Calculated properties

Calculations on thermal ALD of Pt on Pt(111) from Pt(acac)2, then H2 (doses: 10 Pa for 2 s then 100 Pa for 10 s, with 5 s purges, acac: acetylacetonate) with a mean-field microkinetic model on r2SCAN+rVV10//rev-vdW-DF2 (worse than guessing on published processes) (remark: this model missed its lab check; the model has no sink for the precursor's carbon, so any that stays limits growth; self-limited growth) yield a net Pt GPC at 100 °C of 0.16 atoms/nm², a net Pt GPC at 200 °C of 0.37 atoms/nm², a net Pt GPC at 300 °C of 1.8 atoms/nm² and a net Pt GPC at 400 °C of 1.5 atoms/nm².